Simulation summary

With LDA, we obtain for ScBiFe₂O₆ in R3 (under biaxial strain of -4.5% in the (0001) plane, other dimensions fixed) a D(E) averaged from about 0.2 eV below to about 0.2 eV above EF of 0.600 states/eV per atom, a spin polarization P close to the Fermi level of -85.16 %, a max. atomic spin moment ms of 0.890 Bohr magnetons, an E(ε) − E(0) of 37.75 meV atom⁻¹ and an average in-plane stress (σxx + σyy)/2 (tensile > 0) of -18.12 GPa.

With PBE, we obtain for karrooite (magnesium dititanate) ((001) biaxial strain, ε = -1%) an E(ε) − E(0) of 2.682 meV atom⁻¹ and an average in-plane stress (σxx + σyy)/2 (tensile > 0) of -3.635 GPa.